Calculated properties

compound	space group	case	functional	remark	result
polar orthorhombic HfO2 with Sn substituting for 25% of the cations	-	0 GPa, one Hf24Sn8O64 quasirandom supercell, spatially uniform +P to −P switching, tetragonal pathway	r2SCAN+rVV10	this method missed its lab check; the tetragonal structure is distorted; real films switch at far lower fields	intrinsic coercive field from max. dE/dP along the path, forward switching 23.0 MV/cm; homogeneous-switching coercive field from the path's steepest slope, backward 13.2 MV/cm
α-quartz silicon(IV) oxide	P3221	chromium-for-silicon substitution (Cr_Si), charge +1, spin 1/2, about C2 symmetry, nucleus: O with 1 Cr at 1.68 Å and 1 Si at 1.69 Å, 1.68 Å from the atom with the most spin, mean of 2 alike	HSE06	-	isotropic ¹⁷O HFCC -0.06 MHz; ¹⁷O axial hyperfine parameter b with A∥ = a + 2b -10.6 MHz; electric quadrupole interaction constant eQV_zz/h of O-17 -4.09 MHz; asymmetry parameter η 0.68; spin density integrated over the atom's Voronoi cell 0.001 electrons; atomic p spin population ρ_p (PAW sphere) -0.007 electrons
elemental silicon-I	-	carbon–boron complex (C_i–B_Si), charge 0, spin 1/2, about C2v symmetry, nucleus: Si with 1 C at 1.87 Å and 3 Si at 2.34 to 2.44 Å, 1.87 Å from the atom with the most spin, mean of 2 alike	PBEsol on HSE06 geometries	-	spin density integrated over the atom's Voronoi cell 0.017 electrons
magnesium monoxide	Fm-3m	boron-for-magnesium substitution (B_Mg), off-centre B configuration, q = +1, n_def = 1 × 10^20 cm^-3, phonon–electron scattering omitted	HSE06 (partly with r2SCAN force constants) + T-matrix and Boltzmann transport	the same calculation in r2SCAN missed its lab check on dopants that give free carriers; the defect's scattering is probably a little low	κ_L (300 K, defect IFC perturbation only) 40.4 W m⁻¹ K⁻¹
amorphous In-Ga-Zn oxide (In:Ga:Zn = 2:1:3)	-	O atom (bonded to 1 In, 1 Ga and 1 Zn; 3.96 Å from the defect) at interstitial H (charge -1; as a hydroxyl; nearest metals Zn at 2.5 Å, Zn at 2.6 Å, In at 2.7 Å, In at 2.9 Å and Zn at 2.9 Å)	r2SCAN	not checked against measurements; a learned potential made the glass; it may ionize in a larger cell; metals trap two of the electrons, and in HSE06 such forms are almost never as stable as charge +1; without the cell's charged background, about 0.2 eV higher per unit of positive charge; with the core hole its sign may differ	O 1s binding energy shift in the initial-state approximation, relative to the O mean in the pristine film -0.56 eV; initial-state oxygen 1s core-electron binding energy minus that of the same atom without the defect -0.33 eV
MnP-type nickel monosilicide	Pnma	iridium-for-nickel substitution (Ir_Ni)	PBEsol	not checked against measurements	ΔE^f (hydrostatic, ΔV/V_0 = -1.5%) 108 meV; ΔE^f (hydrostatic, ΔV/V_0 = +1.5%) -100 meV; ΔE_f at -2% biaxial strain in the (001) plane 89 meV; ΔE_f at +2% biaxial strain in the (001) plane -76 meV; change in defect formation energy at -1% strain under uniaxial stress along [100] 30 meV; change in defect formation energy at +1% strain under uniaxial stress along [100] -26 meV
an extra Sb atom in fluorosilicate glass (SiOF) with 7% F	-	charge +2, mean over cells' lowest sites	r2SCAN	the glass is a bond-switching model	Bader charge on the Sb atom 1.50 e; net spin magnetization 1 Bohr magnetons
O vacancy with added N near the interface of SiO2 on Si3N4	-	0.2 Å into the a-Si3N4 from interface 1	r2SCAN	one site in one model; one charge is only metastable; the same calculation in HSE06 missed its lab check	defect level (+1/0) above E_V of a-Si3N4 -1.17 eV
reaction GeF2Br(g) + e⁻ → GeF2(g) + Br⁻(g)	-	-	ωB97M-V//ωB97X-D3(BJ)	not checked against measurements	reaction threshold energy from thermochemistry at 0 K -2.29 eV
gas-phase reaction AlH(CH3)I → Al(CH3)I + H	-	-	ωB97M-V//PBE0-D3(BJ)	not checked against measurements	ΔH_298K of reaction 350.9 kJ/mol
bare Ru(0001)	-	band of the up-and-down vibration of H bonded to three Ru (one mode per cell) at the reacting site before the step NMe2* + H* → HNMe2 (earlier: HNMe2 dissociates at a bond to H), 1.0 nm² cell	rev-vdW-DF2	such values missed their lab check in r2SCAN+rVV10	harmonic normal-mode frequency 1105 cm-1
amorphous HfO2 with 6.7 OH per nm²	-	reaction MeSH → SMe* + H* (by S-H scission; MeSH = methanethiol), 1.19 nm² cell	rev-vdW-DF2//r2SCAN+rVV10	not checked against measurements; one patch of a glass that a learned potential made; other bonds change too	ΔE_rxn (separated reactants → adsorbed products, surface annealed) -0.55 eV
Al2La	Fd-3m	interstitial Cl	RPBE	not checked against measurements	relative formation energy of Cl (most stable site = 0) under extreme Al-rich conditions, at which a native defect forms at no energy cost 2.74 eV; relative formation energy of Cl (most stable site = 0) under extreme La-rich conditions, at which a native defect forms at no energy cost 1.78 eV; E_f − E_f,min for Cl sites at mid-range chemical potentials 1.59 eV
gaseous HCOOH	-	name: formic acid	ωB97M-V without VV10//ωB97X-D3(BJ)	-	dipole moment 1.53 D; rotationally averaged electronic polarisability in the static limit 3.32 Å³
HF on the Si-terminated (10-12) surface of NbSi2	-	-	RPBE//rev-vdW-DF2	the same calculation in rev-vdW-DF2 missed its lab check	energy of adsorption (negative = exothermic) -0.06 eV
clean GaP(110) with adsorbed H2S	-	molecularly adsorbed at 0.80 per nm²	r2SCAN+rVV10	-	shortest bond from adsorbate S to surface Ga 2.48 angstrom; largest change in S-H bond length on adsorption 0.036 angstrom
indium zinc oxide (amorphous, 1 In per 2 Zn)	-	Zn atom (bonded to 4 O at 1.98 to 2.11 Å), quenched, defect-free, sample ID 2	r2SCAN	such values missed their lab check; a learned potential made the glass	QCC C_Q for Zn-67 26.0 MHz; electric field gradient asymmetry parameter 0.33
germanium dangling bond back-bonded to three germanium atoms near the interface of GeO2 with Ge(111)	-	1.0 Å on the germanium side of interface no. 1	HSE06	one site in one model; one charge is only metastable; this method failed its lab check on Si and SiC	defect level (+1/0) above E_V of germanium -0.23 eV; (+1/0) charge transition level below the CBM of Ge 0.89 eV; defect level (+1/0) above E_V of a-GeO2 3.07 eV; trap level (+1/0) below E_C of a-GeO2 2.12 eV
I substituting for one Al atom at a depth of 4.9 Å in Al/Sc-terminated Al3Sc(111)	-	-	RPBE on rescaled rev-vdW-DF2 geometries	the same calculation in rev-vdW-DF2 missed its lab check on pure metals	substitutional formation energy E_f (μ_I from gaseous HI minus 1/2 H2, μ_Al from bulk solid Al) 2.58 eV
bare, unpassivated (110) RuAl	-	O atom (bonded to C; one of 2 alike) of intact adsorbed W(CO)6, adsorbate coverage of 1.00 per nm²	r2SCAN on r2SCAN+rVV10 geometries	at best metastable, as a reacted form is lower; a charge-transfer final state, so the main line may lie higher	final-state Bader charge of O, including the core-hole charge -0.72 e; ΔN_Bader of the adsorbate (core-hole state minus ground state, overestimates charge transfer) 0.87
a-InGaZnO4 model prepared by cooling at 3 K/ps	-	O atom (bonded to 2 In and 1 Zn; 3.69 Å from the defect) at interstitial H (charge +1; as a hydroxyl; nearest metals Ga at 2.3 Å, Ga at 2.4 Å, In at 2.6 Å, Ga at 3.0 Å and Ga at 3.0 Å)	LAK on r2SCAN geometries	such values missed their lab check; a learned potential made the glass	¹⁷O quadrupolar coupling constant C_Q 5.63 MHz
germanium	Fd-3m	[111] tensile test at a constant confining pressure of 4 GPa, other stresses relaxed, stress and strain measured from the hydrostatically compressed state	PBEsol	-	true tensile stress at 1% strain 1.56 GPa; true tensile stress at 2.5% strain 3.82 GPa; true tensile stress at 5% strain 7.24 GPa; true tensile stress at 7.5% strain 10.3 GPa; true tensile stress at 10% strain 12.9 GPa; true tensile stress at 12.5% strain 14.7 GPa
single gas-phase pair of neutral He and Sc atoms	-	lowest electronic state found, interaction energy divided by the bare nuclear Coulomb repulsion	scalar-relativistic r2SCAN	not checked against measurements	screening function at an interatomic distance of 1.2 Å 0.0140; screening function at an interatomic distance of 1.3 Å 0.0100; screening function at an interatomic distance of 1.4 Å 0.00716; screening function at an interatomic distance of 1.5 Å 0.00517; screening function at an interatomic distance of 1.6 Å 0.00381; screening function at an interatomic distance of 1.8 Å 0.00231
gas-phase ion-pair formation e⁻ + MoO2Cl2(SMe2) → MoO2Cl2⁻ + Me2S⁺ + e⁻	-	-	ωB97M-V//ωB97X-D3(BJ)	not checked against measurements	reaction threshold energy from thermochemistry at 0 K 6.33 eV